Relaxed structures from a DFT study of SiH2Cl adsorbed on Si-terminated MnP-type RhSi(011) (axes b < a < c) precovered with 4.4 CH2CHCH2 per nm²

They can include metastable forms and reference structures, such as a clean host or a free molecule. Learned potentials proposed many of the starting structures, and made any amorphous part.

A slab (C21ClH37Rh48Si49), relaxed in rev-vdW-DF2 with the first 48 atoms held:
156
Lattice="13.2151 0 0 -5.5688 11.9845 0 0 0 25" pbc="T T F"
Si 12.645 1.027 6
Si 5.431 1.414 6
Si 7.949 4.023 6
Si 0.735 4.41 6
Si 3.253 7.019 6
Si 9.255 7.406 6
Si -1.443 10.016 6
Si 4.559 10.403 6
Rh 10.353 0.718 6.726
Rh 1.421 2.201 6.726
Rh 5.657 3.714 6.726
Rh 9.94 5.197 6.726
Rh 0.961 6.71 6.726
Rh 5.244 8.194 6.726
Rh -3.735 9.707 6.726
Rh 0.548 11.19 6.726
Rh 3.475 0.243 6.992
Rh 7.711 1.756 6.992
Rh -1.221 3.239 6.992
Rh 3.015 4.752 6.992
Rh 7.298 6.235 6.992
Rh -1.681 7.748 6.992
Rh 2.602 9.231 6.992
Rh 6.838 10.744 6.992
Si 3.701 2.543 7.718
Si 9.702 2.93 7.718
Si -0.995 5.539 7.718
Si 5.006 5.926 7.718
Si 7.524 8.535 7.718
Si 0.31 8.922 7.718
Si 2.828 11.531 7.718
Si -4.386 11.918 7.718
Si 0.161 2.173 8.795
Si 6.162 2.559 8.795
Si 8.68 5.169 8.795
Si 1.466 5.556 8.795
Si 3.984 8.165 8.795
Si -3.23 8.552 8.795
Si -0.712 11.161 8.795
Si 5.289 11.548 8.795
Rh 6.848 0.35 9.521
Rh 11.084 1.863 9.521
Rh 2.152 3.346 9.521
Rh 6.388 4.859 9.521
Rh -2.544 6.343 9.521
Rh 1.692 7.856 9.521
Rh 5.975 9.339 9.521
Rh -3.004 10.852 9.521
Rh 8.429 2.909 9.735
Rh -0.463 4.385 9.731
Rh 8.057 7.385 9.716
Rh -0.957 8.921 9.707
Rh 3.355 10.372 9.7
Rh 7.579 11.916 9.719
Rh 4.239 1.42 9.764
Rh 3.757 5.954 9.755
Si 9.091 0.695 10.441
Si 10.461 4.095 10.425
Si 4.399 3.738 10.501
Si -0.266 6.713 10.47
Si 5.759 7.087 10.537
Si 8.247 9.705 10.46
Si 1.063 10.06 10.47
Si 1.923 1.083 10.552
Si 11.721 0.724 11.589
Si 6.947 3.826 11.628
Si 5.634 0.355 11.703
Si 1.043 3.384 11.689
Si 9.501 6.39 11.711
Si 2.266 6.784 11.741
Si 4.8 9.366 11.671
Si -2.429 9.802 11.713
Rh 7.161 6.158 12.225
Rh -1.665 7.556 12.181
Rh 2.436 9.135 12.159
Rh 6.868 10.54 12.195
Rh 3.29 0.17 12.267
Rh -1.322 3.103 12.251
Rh 3.053 4.558 12.27
Rh 7.638 1.587 12.354
Rh 9.232 4.091 12.379
Rh 0.309 5.553 12.405
Rh 8.853 8.568 12.387
Rh -0.178 10.088 12.444
Rh 4.112 11.568 12.378
Rh 5.041 2.533 12.468
Rh 4.505 7.127 12.609
Rh 0.683 1.117 12.69
Si 9.94 1.87 12.95
Si 5.261 4.948 13.246
Si -1.995 5.327 13.265
Si 0.486 7.876 13.301
Si 6.634 8.336 13.257
Si -4.127 10.856 13.343
Si 1.84 11.2 13.314
Si 2.777 2.349 13.387
Si -0.673 2.303 14.302
H 0.124 0.867 14.384
C 7.39 2.38 14.404
C 6.005 2.79 14.49
H 3.931 9.066 14.535
H 8.093 3.204 14.598
H 5.338 1.993 14.845
H 2.89 6.825 14.846
C 4.556 8.199 14.768
C 5.697 4.182 14.943
C 3.966 6.956 14.906
H 7.632 1.505 15.013
H -0.736 11.778 14.996
H 1.536 4.54 15.094
C 5.994 8.466 15.066
C -2.271 5.395 15.168
H 9.69 7.207 15.243
C 0.614 7.776 15.234
H -2.959 9.848 15.237
C -3.942 10.348 15.215
C 2.029 11.154 15.238
Cl 10.665 1.539 15.308
C 2.602 2.603 15.302
H 6.538 4.68 15.449
H 4.504 6.176 15.438
H 8.505 9.572 15.364
H 3.024 11.594 15.443
H -0.195 3.068 15.483
H 1.583 8.23 15.501
H -0.713 9.511 15.495
H 6.166 9.46 15.499
H 2.163 10.079 15.459
H 1.837 1.876 15.616
H 4.802 4.199 15.58
H 10.891 4.368 15.563
H -1.354 5.862 15.566
C 9.75 6.171 15.601
H 0.652 6.725 15.57
H 6.441 7.686 15.7
H 3.533 2.289 15.805
C 2.205 3.975 15.759
C -0.486 8.525 15.913
C -0.272 11.941 15.978
C 1.023 11.705 16.204
C -4.04 11.398 16.255
C 8.781 5.691 16.39
H -3.128 11.971 16.443
H 7.937 6.311 16.7
H 4.648 0.303 16.786
H 8.814 4.67 16.78
H 7.131 11.17 16.806
C 2.595 4.542 16.906
C -1.177 8.114 16.981
C -5.144 11.708 16.951
H 2.254 5.538 17.196
H 1.408 11.888 17.216
H -1.959 8.734 17.423
H -0.992 7.146 17.454
H 3.267 4.029 17.6
H 0.426 0.522 17.695

A slab (C21ClH37Rh48Si49), relaxed in rev-vdW-DF2 with the first 48 atoms held:
156
Lattice="13.2151 0 0 -5.5688 11.9845 0 0 0 25" pbc="T T F"
Si 12.645 1.027 6
Si 5.431 1.414 6
Si 7.949 4.023 6
Si 0.735 4.41 6
Si 3.253 7.019 6
Si 9.255 7.406 6
Si -1.443 10.016 6
Si 4.559 10.403 6
Rh 10.353 0.718 6.726
Rh 1.421 2.201 6.726
Rh 5.657 3.714 6.726
Rh 9.94 5.197 6.726
Rh 0.961 6.71 6.726
Rh 5.244 8.194 6.726
Rh -3.735 9.707 6.726
Rh 0.548 11.19 6.726
Rh 3.475 0.243 6.992
Rh 7.711 1.756 6.992
Rh -1.221 3.239 6.992
Rh 3.015 4.752 6.992
Rh 7.298 6.235 6.992
Rh -1.681 7.748 6.992
Rh 2.602 9.231 6.992
Rh 6.838 10.744 6.992
Si 3.701 2.543 7.718
Si 9.702 2.93 7.718
Si -0.995 5.539 7.718
Si 5.006 5.926 7.718
Si 7.524 8.535 7.718
Si 0.31 8.922 7.718
Si 2.828 11.531 7.718
Si -4.386 11.918 7.718
Si 0.161 2.173 8.795
Si 6.162 2.559 8.795
Si 8.68 5.169 8.795
Si 1.466 5.556 8.795
Si 3.984 8.165 8.795
Si -3.23 8.552 8.795
Si -0.712 11.161 8.795
Si 5.289 11.548 8.795
Rh 6.848 0.35 9.521
Rh 11.084 1.863 9.521
Rh 2.152 3.346 9.521
Rh 6.388 4.859 9.521
Rh -2.544 6.343 9.521
Rh 1.692 7.856 9.521
Rh 5.975 9.339 9.521
Rh -3.004 10.852 9.521
Rh 8.43 2.907 9.735
Rh -0.461 4.388 9.726
Rh 8.056 7.385 9.715
Rh -0.961 8.918 9.7
Rh 3.36 10.378 9.703
Rh 7.579 11.916 9.722
Rh 4.24 1.421 9.767
Rh 3.757 5.953 9.756
Si 10.461 4.095 10.423
Si 9.096 0.692 10.461
Si 4.399 3.739 10.503
Si -0.266 6.712 10.471
Si 5.756 7.089 10.539
Si 8.241 9.707 10.462
Si 1.073 10.058 10.451
Si 1.924 1.081 10.556
Si 11.719 0.723 11.599
Si 6.952 3.826 11.625
Si 5.64 0.355 11.694
Si 1.051 3.389 11.688
Si 9.498 6.389 11.709
Si 2.269 6.788 11.743
Si 4.795 9.369 11.682
Si -2.451 9.797 11.708
Rh -1.313 3.111 12.23
Rh 7.159 6.155 12.223
Rh -1.669 7.555 12.178
Rh 2.43 9.141 12.167
Rh 6.861 10.539 12.202
Rh 3.293 0.167 12.268
Rh 7.652 1.599 12.349
Rh 3.058 4.556 12.275
Rh 9.238 4.093 12.382
Rh 0.315 5.562 12.411
Rh 8.839 8.562 12.386
Rh -0.201 10.079 12.385
Rh 4.106 11.573 12.422
Rh 5.049 2.525 12.466
Rh 4.501 7.116 12.614
Rh 0.688 1.124 12.691
Si 9.956 1.879 12.966
Si 5.271 4.936 13.252
Si -1.992 5.332 13.263
Si 0.486 7.895 13.291
Si 6.624 8.331 13.269
Si -4.132 10.858 13.339
Si 1.806 11.214 13.298
Si 2.79 2.344 13.389
Si -0.627 2.374 14.292
H 0.131 0.918 14.401
C 7.439 2.39 14.412
C 6.041 2.751 14.501
H 3.903 9.008 14.55
H 8.105 3.25 14.583
H 5.375 1.943 14.84
H 2.843 6.803 14.835
C 4.532 8.139 14.759
C 5.702 4.142 14.944
C 3.923 6.904 14.893
H 7.756 1.53 15.009
H 1.661 4.572 15.122
C 5.969 8.404 15.074
H 4.113 11.061 15.127
C -2.249 5.431 15.168
H 9.593 7.158 15.206
C 0.584 7.902 15.228
H -3.206 9.545 15.156
C -3.966 10.345 15.202
C 1.309 11.291 15.158
H 6.242 0.2 15.301
Cl 10.725 1.715 15.334
C 2.641 2.587 15.305
H -1.065 9.383 15.309
H 0.593 10.466 15.287
H -0.091 3.174 15.422
H 4.44 6.112 15.429
H 6.528 4.646 15.469
H -1.363 5.973 15.54
H 1.496 8.474 15.482
H 8.289 9.87 15.461
H 1.868 1.87 15.621
H 4.798 4.146 15.568
H 10.984 4.417 15.595
C 9.726 6.139 15.592
H 0.73 6.882 15.624
H 6.127 9.38 15.554
H 6.417 7.603 15.682
H 3.567 2.238 15.797
C 2.281 3.96 15.792
C -0.618 8.543 15.858
C 3.641 11.065 16.116
H -2.572 11.754 16.146
C -3.599 11.372 16.203
C 2.32 11.196 16.258
C 8.795 5.622 16.403
H 7.917 6.197 16.702
H 8.895 4.615 16.82
C 2.649 4.475 16.97
C -1.187 8.175 17.01
H 4.306 10.983 16.978
C -4.43 11.867 17.131
H 7.754 11.511 17.217
H 2.337 5.475 17.279
H 1.904 11.209 17.274
H -2.062 8.697 17.404
H -0.807 7.333 17.596
H 3.276 3.915 17.671
H 1.455 0.655 17.834

A slab (C21ClH37Rh48Si49), relaxed in rev-vdW-DF2 with the first 48 atoms held:
156
Lattice="13.2151 0 0 -5.5688 11.9845 0 0 0 25" pbc="T T F"
Si 12.645 1.027 6
Si 5.431 1.414 6
Si 7.949 4.023 6
Si 0.735 4.41 6
Si 3.253 7.019 6
Si 9.255 7.406 6
Si -1.443 10.016 6
Si 4.559 10.403 6
Rh 10.353 0.718 6.726
Rh 1.421 2.201 6.726
Rh 5.657 3.714 6.726
Rh 9.94 5.197 6.726
Rh 0.961 6.71 6.726
Rh 5.244 8.194 6.726
Rh -3.735 9.707 6.726
Rh 0.548 11.19 6.726
Rh 3.475 0.243 6.992
Rh 7.711 1.756 6.992
Rh -1.221 3.239 6.992
Rh 3.015 4.752 6.992
Rh 7.298 6.235 6.992
Rh -1.681 7.748 6.992
Rh 2.602 9.231 6.992
Rh 6.838 10.744 6.992
Si 3.701 2.543 7.718
Si 9.702 2.93 7.718
Si -0.995 5.539 7.718
Si 5.006 5.926 7.718
Si 7.524 8.535 7.718
Si 0.31 8.922 7.718
Si 2.828 11.531 7.718
Si -4.386 11.918 7.718
Si 0.161 2.173 8.795
Si 6.162 2.559 8.795
Si 8.68 5.169 8.795
Si 1.466 5.556 8.795
Si 3.984 8.165 8.795
Si -3.23 8.552 8.795
Si -0.712 11.161 8.795
Si 5.289 11.548 8.795
Rh 6.848 0.35 9.521
Rh 11.084 1.863 9.521
Rh 2.152 3.346 9.521
Rh 6.388 4.859 9.521
Rh -2.544 6.343 9.521
Rh 1.692 7.856 9.521
Rh 5.975 9.339 9.521
Rh -3.004 10.852 9.521
Rh 8.43 2.907 9.735
Rh -0.461 4.387 9.726
Rh 8.056 7.385 9.715
Rh -0.961 8.918 9.7
Rh 3.36 10.378 9.703
Rh 7.579 11.916 9.722
Rh 4.24 1.421 9.766
Rh 3.757 5.953 9.756
Si 10.461 4.095 10.423
Si 9.096 0.692 10.461
Si 4.399 3.739 10.503
Si -0.266 6.712 10.471
Si 5.756 7.089 10.539
Si 8.241 9.707 10.462
Si 1.073 10.058 10.451
Si 1.924 1.081 10.556
Si 11.72 0.723 11.6
Si 6.953 3.826 11.625
Si 5.641 0.356 11.694
Si 1.051 3.39 11.688
Si 9.499 6.389 11.709
Si 2.27 6.789 11.743
Si 4.795 9.369 11.682
Si -2.451 9.797 11.707
Rh -1.312 3.111 12.23
Rh 7.159 6.155 12.223
Rh -1.669 7.555 12.177
Rh 2.43 9.142 12.167
Rh 6.862 10.538 12.203
Rh 3.293 0.167 12.267
Rh 7.652 1.599 12.349
Rh 3.059 4.556 12.274
Rh 9.239 4.093 12.382
Rh 0.315 5.562 12.41
Rh 8.839 8.561 12.385
Rh -0.201 10.079 12.385
Rh 4.107 11.573 12.422
Rh 5.05 2.525 12.466
Rh 4.501 7.116 12.615
Rh 0.689 1.124 12.691
Si 9.957 1.879 12.967
Si 5.271 4.936 13.252
Si -1.992 5.332 13.263
Si 0.486 7.895 13.29
Si 6.626 8.33 13.269
Si -4.131 10.858 13.338
Si 1.806 11.214 13.299
Si 2.791 2.345 13.388
Si -0.626 2.375 14.293
H 0.134 0.92 14.404
C 7.44 2.391 14.412
C 6.041 2.752 14.501
H 8.105 3.251 14.582
H 3.907 9.009 14.551
H 5.375 1.944 14.839
H 2.842 6.807 14.836
C 4.534 8.139 14.76
C 5.702 4.142 14.944
C 3.922 6.905 14.893
H 7.757 1.531 15.009
H 1.66 4.574 15.118
C 5.971 8.401 15.075
H -3.243 9.505 15.141
H 4.114 11.062 15.125
C -2.248 5.431 15.169
H 9.583 7.149 15.205
C 0.58 7.904 15.228
C -3.959 10.345 15.199
C 1.31 11.292 15.159
H 6.245 0.202 15.302
Cl 10.727 1.714 15.336
C 2.642 2.59 15.304
H -1.071 9.384 15.297
H 0.593 10.468 15.289
H -0.09 3.176 15.422
H 4.436 6.111 15.429
H 6.528 4.646 15.469
H -1.365 5.978 15.539
H 1.492 8.476 15.482
H 8.279 9.924 15.484
H 1.872 1.871 15.622
H 4.798 4.146 15.568
H 10.991 4.417 15.596
C 9.724 6.133 15.593
H 0.724 6.885 15.626
H 6.132 9.375 15.557
H 6.419 7.598 15.681
H 3.568 2.244 15.795
C 2.279 3.962 15.789
C -0.624 8.548 15.852
C 3.643 11.066 16.115
H -2.48 11.713 16.073
C -3.512 11.355 16.185
C 2.322 11.197 16.257
C 8.797 5.611 16.407
H 7.916 6.182 16.707
H 8.903 4.606 16.826
C 2.645 4.479 16.968
C -1.195 8.185 17.005
H 4.31 10.984 16.976
C -4.277 11.86 17.162
H 2.331 5.478 17.277
H 1.907 11.21 17.274
H -5.309 11.527 17.303
H -2.07 8.709 17.395
H -0.816 7.346 17.595
H 3.272 3.92 17.669
H 1.666 0.634 17.852

A slab (C21ClH37Rh48Si49), relaxed in rev-vdW-DF2 with the first 48 atoms held:
156
Lattice="13.2151 0 0 -5.5688 11.9845 0 0 0 25" pbc="T T F"
Si 12.645 1.027 6
Si 5.431 1.414 6
Si 7.949 4.023 6
Si 0.735 4.41 6
Si 3.253 7.019 6
Si 9.255 7.406 6
Si -1.443 10.016 6
Si 4.559 10.403 6
Rh 10.353 0.718 6.726
Rh 1.421 2.201 6.726
Rh 5.657 3.714 6.726
Rh 9.94 5.197 6.726
Rh 0.961 6.71 6.726
Rh 5.244 8.194 6.726
Rh -3.735 9.707 6.726
Rh 0.548 11.19 6.726
Rh 3.475 0.243 6.992
Rh 7.711 1.756 6.992
Rh -1.221 3.239 6.992
Rh 3.015 4.752 6.992
Rh 7.298 6.235 6.992
Rh -1.681 7.748 6.992
Rh 2.602 9.231 6.992
Rh 6.838 10.744 6.992
Si 3.701 2.543 7.718
Si 9.702 2.93 7.718
Si -0.995 5.539 7.718
Si 5.006 5.926 7.718
Si 7.524 8.535 7.718
Si 0.31 8.922 7.718
Si 2.828 11.531 7.718
Si -4.386 11.918 7.718
Si 0.161 2.173 8.795
Si 6.162 2.559 8.795
Si 8.68 5.169 8.795
Si 1.466 5.556 8.795
Si 3.984 8.165 8.795
Si -3.23 8.552 8.795
Si -0.712 11.161 8.795
Si 5.289 11.548 8.795
Rh 6.848 0.35 9.521
Rh 11.084 1.863 9.521
Rh 2.152 3.346 9.521
Rh 6.388 4.859 9.521
Rh -2.544 6.343 9.521
Rh 1.692 7.856 9.521
Rh 5.975 9.339 9.521
Rh -3.004 10.852 9.521
Rh 8.445 2.95 9.713
Rh 3.736 5.93 9.697
Rh 8.059 7.383 9.713
Rh -0.954 8.934 9.714
Rh 3.378 10.409 9.743
Rh 7.558 11.925 9.709
Rh 4.24 1.419 9.805
Rh -0.481 4.378 9.774
Si 9.112 0.751 10.458
Si 1.947 1.071 10.476
Si 4.444 3.735 10.492
Si 10.475 4.052 10.54
Si -0.279 6.716 10.485
Si 5.777 7.064 10.467
Si 8.235 9.718 10.471
Si 1.063 10.061 10.47
Si 5.639 0.408 11.613
Si 0.93 3.44 11.621
Si 11.637 0.85 11.705
Si 6.909 3.791 11.738
Si 9.46 6.413 11.691
Si 2.22 6.802 11.72
Si 4.798 9.375 11.725
Si -2.462 9.835 11.732
Rh 7.678 1.55 12.165
Rh 3.023 4.595 12.15
Rh 7.119 6.136 12.201
Rh -1.683 7.607 12.176
Rh 2.43 9.146 12.159
Rh 6.835 10.572 12.196
Rh 3.332 0.143 12.433
Rh 0.697 1.105 12.39
Rh 4.495 7.118 12.391
Rh 8.805 8.589 12.401
Rh 4.13 11.548 12.412
Rh -1.307 3.17 12.5
Rh 9.202 4.133 12.451
Rh 0.276 5.617 12.468
Rh -0.181 10.142 12.456
Rh 4.938 2.54 12.632
Si 9.834 1.936 13.243
Si 1.874 11.283 13.232
Si 2.535 2.476 13.252
Si 5.17 4.963 13.325
Si -2.062 5.429 13.297
Si 0.498 7.938 13.298
Si 6.541 8.285 13.287
Si -4.21 10.89 13.341
H 5.558 2.277 14.166
Si 4.637 0.722 14.282
C -0.686 2.862 14.68
C 4.015 11.85 14.746
H 0.277 11.96 14.719
H -0.588 1.78 14.822
C 0.487 3.6 14.825
H 4.881 11.184 14.821
H 0.43 4.689 14.95
C 1.796 2.967 14.985
C 2.686 11.258 15.016
C 9.806 1.291 15.064
H 11.623 3.306 15.096
H -2.996 6.751 15.056
C -2.382 5.833 15.163
C 0.712 8.009 15.217
C 6.418 8.211 15.209
C 5.188 4.899 15.26
H 2.562 6.809 15.28
H 4.215 8.166 15.306
H 2.764 10.201 15.303
C -4.159 10.655 15.255
H 6.652 7.148 15.389
H 1.118 9.018 15.402
H -4.153 9.558 15.396
H 1.692 2.024 15.54
H 2.509 3.632 15.49
H 6.895 11.002 15.512
H 10.744 1.477 15.601
H 8.962 1.757 15.595
H 4.42 4.173 15.566
H 9.178 4.443 15.557
H 4.855 5.9 15.59
H -1.435 6.134 15.638
H 7.31 5.274 15.69
H -0.289 7.984 15.68
H 7.228 8.784 15.681
H -3.217 11.041 15.666
C 1.61 6.972 15.802
C 5.103 8.549 15.826
H 2.104 11.826 15.758
C 6.501 4.555 15.86
C 7.876 11.275 15.923
C 10.111 4.826 15.986
Cl 3.93 0.985 16.286
C 6.763 3.448 16.566
H 5.992 2.704 16.776
C 0.27 0.149 16.949
C 1.344 6.237 16.888
C 4.937 9.262 16.945
H 7.754 3.27 16.988
C 10.526 4.356 17.169
H 2.054 5.499 17.266
H 1.214 0.455 17.406
H 12.569 0.564 17.375
H 0.412 6.36 17.448
H 3.943 9.452 17.355
H 5.789 9.671 17.495
H -1.755 4.698 17.623
H 9.954 3.61 17.724

A slab (C21ClH37Rh48Si49), relaxed in rev-vdW-DF2 with the first 48 atoms held:
156
Lattice="13.2151 0 0 -5.5688 11.9845 0 0 0 25" pbc="T T F"
Si 12.645 1.027 6
Si 5.431 1.414 6
Si 7.949 4.023 6
Si 0.735 4.41 6
Si 3.253 7.019 6
Si 9.255 7.406 6
Si -1.443 10.016 6
Si 4.559 10.403 6
Rh 10.353 0.718 6.726
Rh 1.421 2.201 6.726
Rh 5.657 3.714 6.726
Rh 9.94 5.197 6.726
Rh 0.961 6.71 6.726
Rh 5.244 8.194 6.726
Rh -3.735 9.707 6.726
Rh 0.548 11.19 6.726
Rh 3.475 0.243 6.992
Rh 7.711 1.756 6.992
Rh -1.221 3.239 6.992
Rh 3.015 4.752 6.992
Rh 7.298 6.235 6.992
Rh -1.681 7.748 6.992
Rh 2.602 9.231 6.992
Rh 6.838 10.744 6.992
Si 3.701 2.543 7.718
Si 9.702 2.93 7.718
Si -0.995 5.539 7.718
Si 5.006 5.926 7.718
Si 7.524 8.535 7.718
Si 0.31 8.922 7.718
Si 2.828 11.531 7.718
Si -4.386 11.918 7.718
Si 0.161 2.173 8.795
Si 6.162 2.559 8.795
Si 8.68 5.169 8.795
Si 1.466 5.556 8.795
Si 3.984 8.165 8.795
Si -3.23 8.552 8.795
Si -0.712 11.161 8.795
Si 5.289 11.548 8.795
Rh 6.848 0.35 9.521
Rh 11.084 1.863 9.521
Rh 2.152 3.346 9.521
Rh 6.388 4.859 9.521
Rh -2.544 6.343 9.521
Rh 1.692 7.856 9.521
Rh 5.975 9.339 9.521
Rh -3.004 10.852 9.521
Rh 8.431 2.912 9.738
Rh -0.464 4.383 9.732
Rh 8.056 7.384 9.717
Rh -0.957 8.922 9.705
Rh 3.355 10.371 9.7
Rh 7.579 11.916 9.718
Rh 4.238 1.42 9.764
Rh 3.758 5.954 9.754
Si 9.092 0.694 10.438
Si 10.461 4.094 10.43
Si 4.4 3.739 10.498
Si -0.264 6.713 10.464
Si 5.76 7.085 10.541
Si 8.246 9.706 10.458
Si 1.063 10.059 10.472
Si 1.922 1.083 10.553
Si 11.722 0.724 11.588
Si 6.95 3.83 11.628
Si 5.632 0.355 11.701
Si 1.043 3.382 11.69
Si 9.502 6.393 11.716
Si 2.271 6.786 11.741
Si 4.801 9.367 11.67
Si -2.428 9.806 11.712
Rh 7.164 6.159 12.235
Rh -1.663 7.561 12.168
Rh 2.435 9.136 12.162
Rh 6.869 10.541 12.193
Rh 3.29 0.172 12.268
Rh 7.636 1.586 12.346
Rh -1.321 3.103 12.261
Rh 3.054 4.558 12.267
Rh 9.239 4.095 12.391
Rh 0.312 5.555 12.399
Rh 8.853 8.57 12.384
Rh -0.177 10.091 12.448
Rh 4.111 11.568 12.377
Rh 5.04 2.532 12.465
Rh 4.509 7.129 12.613
Rh 0.683 1.117 12.692
Si 9.939 1.868 12.946
Si 5.259 4.948 13.247
Si -1.983 5.329 13.264
Si 0.487 7.876 13.298
Si 6.634 8.342 13.262
Si -4.123 10.856 13.339
Si 1.84 11.203 13.318
Si 2.777 2.35 13.387
Si -0.677 2.29 14.309
H 0.131 0.858 14.387
C 7.378 2.377 14.387
C 5.991 2.782 14.479
H 3.909 9.058 14.538
H 8.073 3.209 14.567
H 5.33 1.983 14.842
C 4.551 8.203 14.771
C 5.684 4.171 14.943
H 2.912 6.793 14.856
C 3.985 6.949 14.913
H 7.632 1.514 15.008
H 1.527 4.545 15.073
C 5.985 8.492 15.067
H -0.719 11.814 15.09
C -2.156 5.553 15.17
C 0.609 7.769 15.232
H -2.982 9.778 15.205
C -3.934 10.338 15.204
C 2.04 11.149 15.243
Cl 10.671 1.531 15.319
C 2.598 2.612 15.299
H -1.893 6.604 15.348
H 4.541 6.182 15.445
H 8.47 9.612 15.373
H 3.064 11.528 15.429
H -0.19 3.05 15.491
H 6.523 4.662 15.459
H 1.619 8.135 15.487
H 6.143 9.498 15.482
H -0.545 9.624 15.501
H 2.107 10.067 15.464
H 1.84 1.881 15.619
H 4.786 4.188 15.574
H -1.368 4.925 15.624
H 0.551 6.721 15.572
C 2.19 3.984 15.747
H 6.44 7.731 15.718
H 3.531 2.309 15.806
C 9.731 5.257 15.765
H 9.468 4.2 15.886
C -0.403 8.624 15.922
C 5.356 0.028 16.044
H 9.099 7.26 16.079
C 8.864 6.196 16.168
C -3.945 11.394 16.241
C 1.088 11.766 16.225
H -3.008 11.943 16.372
H 7.904 5.932 16.617
H 4.75 0.425 16.861
C 2.564 4.558 16.896
H 7.255 11.22 16.904
C -1.117 8.284 17.001
C -5 11.736 16.994
H 7.09 0.006 17.208
H 2.216 5.553 17.18
H -1.02 7.304 17.474
H -1.825 8.982 17.453
H 3.231 4.049 17.599
H 0.629 0.555 17.73

A slab (C21H35Rh48Si48), relaxed in rev-vdW-DF2 with the first 48 atoms held:
152
Lattice="13.2151 0 0 -5.5688 11.9845 0 0 0 25" pbc="T T F"
Si 12.645 1.027 6
Si 5.431 1.414 6
Si 7.949 4.023 6
Si 0.735 4.41 6
Si 3.253 7.019 6
Si 9.255 7.406 6
Si -1.443 10.016 6
Si 4.559 10.403 6
Rh 10.353 0.718 6.726
Rh 1.421 2.201 6.726
Rh 5.657 3.714 6.726
Rh 9.94 5.197 6.726
Rh 0.961 6.71 6.726
Rh 5.244 8.194 6.726
Rh -3.735 9.707 6.726
Rh 0.548 11.19 6.726
Rh 3.475 0.243 6.992
Rh 7.711 1.756 6.992
Rh -1.221 3.239 6.992
Rh 3.015 4.752 6.992
Rh 7.298 6.235 6.992
Rh -1.681 7.748 6.992
Rh 2.602 9.231 6.992
Rh 6.838 10.744 6.992
Si 3.701 2.543 7.718
Si 9.702 2.93 7.718
Si -0.995 5.539 7.718
Si 5.006 5.926 7.718
Si 7.524 8.535 7.718
Si 0.31 8.922 7.718
Si 2.828 11.531 7.718
Si -4.386 11.918 7.718
Si 0.161 2.173 8.795
Si 6.162 2.559 8.795
Si 8.68 5.169 8.795
Si 1.466 5.556 8.795
Si 3.984 8.165 8.795
Si -3.23 8.552 8.795
Si -0.712 11.161 8.795
Si 5.289 11.548 8.795
Rh 6.848 0.35 9.521
Rh 11.084 1.863 9.521
Rh 2.152 3.346 9.521
Rh 6.388 4.859 9.521
Rh -2.544 6.343 9.521
Rh 1.692 7.856 9.521
Rh 5.975 9.339 9.521
Rh -3.004 10.852 9.521
Rh 8.429 2.914 9.744
Rh -0.451 4.392 9.714
Rh 8.055 7.383 9.718
Rh -0.959 8.92 9.71
Rh 3.359 10.379 9.704
Rh 7.566 11.912 9.709
Rh 4.253 1.424 9.754
Rh 3.756 5.955 9.751
Si 10.483 4.082 10.443
Si 9.102 0.7 10.472
Si 1.956 1.076 10.473
Si 4.4 3.739 10.499
Si -0.265 6.709 10.476
Si 5.752 7.09 10.543
Si 8.25 9.702 10.455
Si 1.069 10.061 10.458
Si 11.716 0.747 11.637
Si 6.93 3.823 11.636
Si 5.656 0.362 11.702
Si 0.996 3.387 11.728
Si 9.491 6.383 11.715
Si 2.265 6.786 11.743
Si 4.789 9.381 11.685
Si -2.431 9.79 11.726
Rh 3.31 0.143 12.2
Rh -1.37 3.136 12.184
Rh 3.039 4.553 12.246
Rh 7.142 6.164 12.229
Rh -1.672 7.55 12.182
Rh 2.433 9.14 12.158
Rh 6.86 10.537 12.18
Rh 0.711 1.102 12.422
Rh 7.628 1.597 12.366
Rh 9.207 4.103 12.371
Rh 0.31 5.57 12.422
Rh 8.852 8.567 12.39
Rh -0.17 10.094 12.425
Rh 4.115 11.588 12.434
Rh 5.016 2.525 12.478
Rh 4.492 7.137 12.621
Si 9.986 1.903 12.965
Si 5.234 4.952 13.243
Si 2.697 2.293 13.311
Si -1.983 5.295 13.253
Si 0.475 7.895 13.303
Si 6.639 8.335 13.267
Si -4.178 10.886 13.3
Si 1.844 11.208 13.323
C 7.298 2.381 14.411
C 5.909 2.788 14.503
H 7.997 3.211 14.586
H 4.029 9.11 14.563
C 4.59 8.199 14.796
H 5.24 1.997 14.871
H 2.817 6.966 14.853
C 3.901 7.006 14.921
H 6.599 11.726 14.851
H -0.706 11.786 14.869
H 7.542 1.516 15.03
C 5.603 4.184 14.955
C 6.042 8.375 15.092
C 2.427 2.374 15.223
C -2.211 5.281 15.162
C 0.516 7.892 15.236
C -4.025 10.641 15.206
C 2.033 11.187 15.245
H 0.281 2.849 15.276
H 9.569 6.938 15.317
H -1.095 9.399 15.287
H 4.376 6.178 15.442
H -4.234 9.57 15.399
H 2.265 1.322 15.512
H 11.091 4.233 15.496
H 6.426 4.663 15.505
H -1.345 5.843 15.547
H 1.401 8.481 15.531
H 2.327 10.145 15.475
H -2.961 10.778 15.467
H 2.956 11.766 15.452
C 1.26 3.198 15.63
H 4.681 4.207 15.556
C 9.744 5.905 15.644
H 0.671 6.871 15.623
H 6.464 7.517 15.64
H 6.275 9.317 15.607
H 3.346 2.723 15.718
C -0.716 8.517 15.813
C 7.093 11.946 15.803
C -0.328 11.85 15.898
C -4.89 11.503 16.083
C 0.948 11.595 16.197
C 1.324 4.308 16.377
C 8.842 5.313 16.438
H 12.108 0.568 16.523
H 4.52 0.123 16.678
H 0.422 4.853 16.66
H 8.981 4.291 16.802
H 2.275 4.694 16.755
H 7.95 5.842 16.777
C -1.364 8.101 16.906
H -4.457 11.775 17.055
H 1.257 11.66 17.248
H -2.253 8.62 17.27
H -1.034 7.231 17.48
